Simulation summary

Calculations on SiH4 adsorbed on bare NiAl(110) (coverage 1.08 per nm², intact) with vdW-DF2 (remark: partly dissociated, with a bond stretched by over 18%) yield a length of the shortest adsorbate-to-surface H-Ni bond of 1.60 angstrom.